A complex of a B-on-Ga substitution and a Li-on-Ga substitution in GaN (lowest-energy configuration for each charge state) was studied in r2SCAN (remark: not checked against measurements), where its charge-state -2 relaxation volume, Fermi level pinned to the valence band edge equals -11.6 Å³, its relaxation volume in charge state -2 with the Fermi level at the conduction band minimum equals -23.1 Å³, its dE_f/dε_∥ ((001) biaxial strain, tension positive, charge state -2, E_F = E_VBM) equals 254 meV/%, its rate of change of the formation energy with uniaxial-stress tensile strain along [100], q = -2, Fermi energy at the valence band edge, lowest value over orientations equals 59 meV/% and its max ∂E_form/∂ε for [100] uniaxial stress, tension positive, maximum taken over orientations, charge state q = -2, ε_F = VBM equals 105 meV/%.

Within HSE06, a Ge-on-Hf substitution in HfZrO₄ (Pc) (ordered alloy, ground-state structure in each charge state) (remark: not checked against measurements) is found to have a charge-state +1 relaxation volume, Fermi level pinned to the valence band edge of 0.2 Å³ and a relaxation volume in charge state +1 with the Fermi level at the conduction band minimum of 2.0 Å³.